DFT results

Q: What does TPSSh give for Si2SeS in P1, triclinic (remark: doubtful: it includes the strain energy of another functional's geometry)?
A: The mixing energy relative to SiSe and SiS in the Cmc21 structure is 0.362 meV/atom.

Q: What does PET-OMAD-S (machine-learned potential) give for Si4SeS3 in P1, triclinic (remark: doubtful: it includes the strain energy of another functional's geometry)?
A: The mixing energy relative to SiSe and SiS in the Cmc21 structure is 3.032 meV/atom.